Computed values

## Pd₂ZrGa (space group Fm3̄m, #225)
DFT (r2SCAN) results
CIELAB lightness L*: 69
color coordinate a*: -4
colour coordinate b*: 2
CIELAB chroma: 4

## Cs₂PtCl₄F₂ (space group I4/mmm, #139)
r²SCAN+rVV10 results
mh (∥ ab): 2.0 mₑ